r2SCAN+rVV10 gives a Pca2_1 HfO2 (001) slab in vacuum (12 cation layers) (polar axis c, bare, faces named by its polarization as cut) (remark: not checked against measurements; the film left that phase as it relaxed, and what it became depends on the search; the phase may yet survive in DFT; a lower form may have been missed; the k-mesh can miss a band edge) an ionisation energy (polarization's positive face) of 7.47 eV, an ionisation energy (polarization's negative face) of 7.46 eV, an electron affinity (polarization's positive face) of 3.26 eV, an electron affinity (polarization's negative face) of 3.25 eV and a calculated band gap (counting any surface states) of 4.21 eV.
HSE06 on r2SCAN+rVV10 geometries gives a free-standing (010) film of 6 cation layers cut from polar orthorhombic (Pca21) Hf0.5Zr0.5O2 (polar axis c, Hf and Zr in alternate planes, with 1 HF taken up on each face per 27 Å² cell) (remark: not checked against measurements; sensitive to the arrangement of H; the k-mesh can miss a band edge) an ionisation energy (mean of both faces) of 9.04 eV, an electron affinity (mean of both faces) of 3.42 eV and a calculated band gap (counting any surface states) of 5.61 eV.
r2SCAN+rVV10 gives a suspended 2-cation-layer-thick TiO2 membrane cut parallel to the (101) plane of anatase (I41/amd) (bare) (remark: not checked against measurements; the k-mesh can miss a band edge) an ionisation energy (mean of both faces) of 8.01 eV, an electron affinity (mean of both faces) of 4.74 eV and a calculated band gap (counting any surface states) of 3.27 eV.
one-shot HSE06 on r2SCAN+rVV10 orbitals and geometries gives a free-standing (110) film of 8 cation layers cut from tetragonal (P42/nmc) ZrO2 (indexed on a 3.6 × 3.6 × 5.2 Å cell, with 2 H2O taken up on each face per 26 Å² cell) (remark: this method missed its lab check; sensitive to the arrangement of H; the k-mesh can miss a band edge) an ionisation energy (from the bulk band edge, mean of both faces) of 6.80 eV.